We ran B2GP-PLYP-D3(BJ)//ωB97X-D3(BJ) on the dissociative (e,2e) reaction of gas-phase ZrF(NH2) leading to neutral Zr(NH2) and the F⁺ ion (remark: not checked against measurements; a ground state's spin is unsure; spin-contaminated) and found that its thermochemical threshold energy at 0 K is 24.04 eV. We ran ωB97M-V//ωB97X-D3(BJ) on the gas-phase dissociative ionization e⁻ + SiH3(NHMe) → SiH3 + NHMe⁺ (rearranged) + 2 e⁻ (remark: not checked against measurements) and found that its thermochemical threshold energy at 0 K is 10.05 eV. We ran PBE0-D3(BJ)//ωB97X-D3(BJ) on the gas-phase ion-pair formation e⁻ + Nb(O)Me2 → Nb(O)Me⁺ + CH3⁻ + e⁻ (remark: not checked against measurements) and found that its thermochemical threshold energy at 0 K is 10.31 eV. We ran ωB97M-V//ωB97X-D3(BJ) on the gas-phase dissociative ionization e⁻ + GeMe3(SMe) → GeMe3 + SMe⁺ + 2 e⁻ (remark: not checked against measurements) and found that its thermochemical threshold energy at 0 K is 12.56 eV. When the gas-phase ion-pair formation e⁻ + TaO2F → TaO2⁺ + F⁻ + e⁻ is calculated with B2GP-PLYP-D3(BJ)//ωB97X-D3(BJ) (remark: not checked against measurements), the thermochemical threshold energy at 0 K is 11.12 eV. When the gas-phase ion-pair formation e⁻ + HfCl(OMe) → Hf(OMe)⁺ + Cl⁻ + e⁻ is calculated with CCSD(T)//ωB97X-D3(BJ) (remark: not checked against measurements; the spin-orbit correction may lower a closed shell slightly too much; spin-contaminated), the thermochemical threshold energy at 0 K is 7.86 eV. When the gas-phase ion-pair formation e⁻ + ZrCl(NMe2) → Zr(NMe2)⁺ (rearranged) + Cl⁻ + e⁻ is calculated with r²SCAN-D4//ωB97X-D3(BJ) (remark: not checked against measurements; a ground state's spin is unsure), the thermochemical threshold energy at 0 K is 7.42 eV. When the EI fragmentation Ni(CO)3(N2) + e⁻ → [N2]⁺ + Ni(CO)3 + 2e⁻ (gas phase) is calculated with ωB97M-V//ωB97X-D3(BJ) (remark: not checked against measurements), the thermochemical threshold energy at 0 K is 16.14 eV. When the gas-phase DEA reaction WOCl3 + e⁻ → WCl3 + O⁻ is calculated with ωB97M-V//ωB97X-D3(BJ) (remark: not checked against measurements), the thermochemical threshold energy at 0 K is 5.39 eV. We ran CCSD(T)//ωB97X-D3(BJ) on the gas-phase ion-pair dissociation e⁻ + BCl2I → BCl2⁺ + I⁻ + e⁻ (remark: not checked against measurements) and found that its thermochemical threshold energy at 0 K is 7.76 eV. When the gas-phase dissociative electron attachment e⁻ + TiCl(NMe2)2 → TiCl(NMe2)⁻ + NMe2 is calculated with PBE0-D3(BJ)//ωB97X-D3(BJ) (remark: not checked against measurements; a ground state's spin is unsure), the thermochemical threshold energy at 0 K is 2.85 eV. When the gas-phase dissociative ionization e⁻ + InMeF → InF⁺ + CH3 + 2 e⁻ is calculated with B2GP-PLYP-D3(BJ)//ωB97X-D3(BJ) (remark: not checked against measurements), the thermochemical threshold energy at 0 K is 10.47 eV. When the dissociative attachment of a free electron to TaH2Cl (gas phase, products TaH2⁻ and Cl) is calculated with B2GP-PLYP-D3(BJ)//ωB97X-D3(BJ) (remark: not checked against measurements; a ground state's spin is unsure; spin-contaminated), the thermochemical threshold energy at 0 K is 4.49 eV. We ran CCSD(T)//ωB97X-D3(BJ) on the gas-phase ion-pair formation e⁻ + Ir(O)H → IrH⁺ + O⁻ + e⁻ (remark: not checked against measurements; some of this molecule's thresholds have a large triples correction) and found that its thermochemical threshold energy at 0 K is 12.05 eV. When the gas-phase ion-pair formation e⁻ + Ge(OEt) → Ge⁻ + OEt⁺ (rearranged) + e⁻ is calculated with CCSD(T)//ωB97X-D3(BJ) (remark: not checked against measurements), the thermochemical threshold energy at 0 K is 8.75 eV. When the SiHF2⁺ + F + 2e⁻ channel in electron ionization of gaseous SiHF3 is calculated with ωB97M-V//ωB97X-D3(BJ) (remark: not checked against measurements), the thermochemical threshold energy at 0 K is 15.27 eV. We ran ωB97M-V//ωB97X-D3(BJ) on the gas-phase dissociative ionization e⁻ + GaMe(NHMe) → Ga(NHMe)⁺ + CH3 + 2 e⁻ (remark: not checked against measurements) and found that its thermochemical threshold energy at 0 K is 8.90 eV. When the gas-phase dissociative ionization e⁻ + ZrCp(NH2) → ZrCp + NH2⁺ + 2 e⁻ is calculated with PBE0-D3(BJ)//ωB97X-D3(BJ) (remark: not checked against measurements; a ground state's spin is unsure), the thermochemical threshold energy at 0 K is 15.32 eV. When the gas-phase ion-pair formation e⁻ + WCl5(NHMe) → WCl5⁻ + NHMe⁺ (rearranged) + e⁻ is calculated with B2GP-PLYP-D3(BJ)//ωB97X-D3(BJ) (remark: not checked against measurements), the thermochemical threshold energy at 0 K is 5.21 eV. We ran B2GP-PLYP-D3(BJ)//ωB97X-D3(BJ) on the gas-phase ion-pair formation e⁻ + Te(tBu) → Te⁻ + tBu⁺ + e⁻ (remark: not checked against measurements) and found that its thermochemical threshold energy at 0 K is 6.86 eV. We ran r²SCAN-D4//ωB97X-D3(BJ) on the gas-phase dissociative electron attachment e⁻ + PCl2(NHtBu) → PCl2⁻ + NHtBu (remark: not checked against measurements) and found that its thermochemical threshold energy at 0 K is 1.61 eV. We ran r²SCAN-D4//ωB97X-D3(BJ) on the dissociative attachment of a free electron to SF5Br (gas phase, products SF4Br⁻ and F) (remark: not checked against measurements) and found that its thermochemical threshold energy at 0 K is -0.58 eV. When the Al(SiH3)Cl⁺ + Cl + 2e⁻ channel in electron ionization of gaseous Al(SiH3)Cl2 is calculated with ωB97M-V//ωB97X-D3(BJ) (remark: not checked against measurements), the thermochemical threshold energy at 0 K is 11.71 eV. When the gas-phase ion-pair formation e⁻ + InCl(OH) → In(OH)⁺ + Cl⁻ + e⁻ is calculated with CCSD(T)//ωB97X-D3(BJ) (remark: not checked against measurements), the thermochemical threshold energy at 0 K is 7.55 eV. We ran r²SCAN-D4//ωB97X-D3(BJ) on the gas-phase DEA reaction SnHI3 + e⁻ → SnI3 + H⁻ (remark: not checked against measurements) and found that its thermochemical threshold energy at 0 K is 1.82 eV. We ran PBE0-D3(BJ)//ωB97X-D3(BJ) on the gas-phase electron-impact dissociative ionization GeH2(GeH3) + e⁻ → GeH2⁺ (weakly bound complex) + GeH3 + 2e⁻ (remark: not checked against measurements) and found that its thermochemical threshold energy at 0 K is 10.82 eV. When the EI fragmentation La(SH)3 + e⁻ → [SH]⁺ + La(SH)2 + 2e⁻ (gas phase) is calculated with CCSD(T)//ωB97X-D3(BJ) (remark: not checked against measurements), the thermochemical threshold energy at 0 K is 14.40 eV. When the EI fragmentation SbH2(NCO) + e⁻ → [NCO]⁺ + SbH2 + 2e⁻ (gas phase) is calculated with r²SCAN-D4//ωB97X-D3(BJ) (remark: not checked against measurements), the thermochemical threshold energy at 0 K is 14.78 eV. We ran PBE0-D3(BJ)//ωB97X-D3(BJ) on the gas-phase dissociative ionization e⁻ + iPr → CMe2 + H⁺ + 2 e⁻ (parent molecule: isopropyl radical) (remark: not checked against measurements; a ground state's spin is unsure) and found that its thermochemical threshold energy at 0 K is 18.16 eV. We ran ωB97M-V//ωB97X-D3(BJ) on the gas-phase dissociative electron attachment e⁻ + TiClI → TiI + Cl⁻ (remark: not checked against measurements) and found that its thermochemical threshold energy at 0 K is 1.42 eV. We ran PBE0-D3(BJ)//ωB97X-D3(BJ) on the gas-phase dissociative ionization e⁻ + LuH → Lu⁺ + H + 2 e⁻ (remark: not checked against measurements) and found that its thermochemical threshold energy at 0 K is 8.50 eV. When the gas-phase DEA pathway from Co(CO)(NO)(N2) to the fragment anion NO⁻ and its neutral counterpart Co(CO)(N2) is calculated with PBE0-D3(BJ)//ωB97X-D3(BJ) (remark: not checked against measurements; the double hybrid and the other functionals disagree), the thermochemical threshold energy at 0 K is 1.49 eV.